Simulation summary

one Re atom on free-standing monolayer 1T-ZrS2 with one S vacancy in the upper face, where it lands from below; r2SCAN+rVV10 (remark: the spin state depends on the k-mesh); site-projected moment of Re (Hirshfeld scheme): 1.27 μ_B; total magnetisation: 3 μ_B